First-principles data

(100)-oriented GdOCl surface (space group P4/nmm, no. 129), 3.9 Å thick film by DFT-PBEsol => electron affinity χ 3.72 eV
Ti5Pt5Ge2Si3 (space group Imm2), Hf substituting for Ti (site 1 of 3), 20% Hf by DFT-HSE06 => calculated widest band gap in the vicinity of the Fermi level 1.701 eV, calculated energy of the lowest unoccupied state relative to the highest occupied state 1.701 eV
Sn₂InPd₂Au, (101̄0)-oriented slab, ca. 12 Å thick, in the ordered crystal's own setting, outermost Sn sites occupied by Pb by DFT-HSE06 (remark: doubtful: the cells may differ in a second way, such as a distortion that only some of them made, so their differences needn't come from the stated change) => density of electronic states g(E) within roughly 0.2 eV on either side of the Fermi level 0.260 states/eV per atom
(100)-oriented Rh₃Ru surface (space group I4/mmm, no. 139), 5.7 Å thick film by DFT-r2SCAN => average nearest-neighbor distance 2.616 angstrom, distance between the top and bottom atomic planes of the slab 3.707 angstrom, shortest interatomic distance 2.602 angstrom
Zr₅C₄O (space group C2/m, no. 12), N at the C position (N(C)) (site 1 of 2), 1 of 12 replaced by r2SCAN+rVV10+SOC => density of electronic states g(E) within roughly 0.4 eV on either side of the Fermi level 0.285 states/eV per atom
Ti2CuAu3 (space group P4mm) by DFT-PBEsol => density of electronic states g(E) within roughly 0.4 eV on either side of the Fermi level 0.698 states/eV per atom, spin polarization near the Fermi level 15.43 %, largest atomic spin magnetic moment 0.283 μB
(112̄0)-oriented CdMgSTe surface (space group R3m, no. 160), 10.8 Å thick film by DFT-HSE06 => calculated energy band gap 2.25 eV
Al₂Co₃Mo (space group P4/mmm, no. 123) by DFT-PBEsol => ΔHf -0.41 eV/atom